interstitial O at the asymmetric 61.9° grain boundary (1 -5 5)/(-7 -1 1) (Σ17) in bcc Mo, site ranked 1 of 60 from the most stable by a learned potential, 0.71 solute atoms per nm² by r2SCAN (remark: the solute changed the boundary's structure) -> shortest O–Mo interatomic distance 2.03 Å, q_Bader(O solute) -1.24 e, V_Voronoi(O solute) 11.4 Å³